First-principles data

crystal	space group	case	theory	remark	quadrupolar coupling constant C_Q for nitrogen-14 [MHz]	Voronoi atomic spin population ρ [electrons]
wurtzite AlN	-	Si incorporated on the Al sublattice (Si_Al), charge 0, spin 1/2, about Cs symmetry, nucleus: N with 1 Si at 1.80 Å and 3 Al at 1.90 to 1.94 Å, 1.8 Å from the atom with the most spin, mean of 2 alike	r2SCAN on HSE06 geometries	this charge is never the stable one	0.92	0.073
wurtzite GaN	P63mc	Sb on N's site, charge +1, spin 1/2, about C1 symmetry, nucleus: N with 4 Ga at 1.91 to 1.98 Å, 3.26 Å from the atom with the most spin	r2SCAN on HSE06 geometries	-	0.55	0.088
β-Si3N4	P63/m	Sb incorporated on the Si sublattice (Sb_Si), charge 0, spin 1/2, about Cs symmetry, nucleus: N with 3 Si at 1.75 Å, 2.92 Å from the atom with the most spin	r2SCAN on HSE06 geometries	this charge is never the stable one	-2.05	0.045